{"formula": "infinite-layer SrCuO2", "sg": "P4/mmm", "xc": "r2SCAN meta-GGA", "density of states within about 0.2 eV of the Fermi energy [states/eV per atom]": 0.171, "⟨vF⟩ [10⁵ m/s]": 6.974}
{"formula": "Ga2AlAs3", "sg": "Imm2", "case": "+1.6% uniaxial strain along [010]", "xc": "DFT (PBE)", "electron effective mass [m0]": 0.04}
{"formula": "Ge2ScSb3Se8", "sg": "C222", "xc": "DFT (PBEsol)", "volume per atom [Å³ per atom]": 25}
{"formula": "RuIr3Si8", "sg": "C2/m", "xc": "DFT (PBEsol)", "mean distance between the iridium site and the 8 closest atoms [Å]": 2.460}
{"formula": "Na4Cl3Br", "sg": "I4/mmm", "case": "-0.75% biaxial strain in the (100) plane", "xc": "MACE-MPA-0+D3(BJ) (machine-learned potential)", "volume per atom [Å³ per atom]": 23}
{"formula": "Sc3InAlN5", "sg": "I4mm", "xc": "DFT (PBE)", "electron effective mass [m0]": 0.25}
{"formula": "Sr2InTaO6", "sg": "P4/mmm", "xc": "SevenNet-0+D3(BJ) (machine-learned potential)", "formation energy from the elements [eV/atom]": -2.7}
{"formula": "tetragonal barium peroxide", "case": "+3.6% shear strain between [001] and [100]", "xc": "DFT (PBE)", "electron effective mass [m0]": 0.59}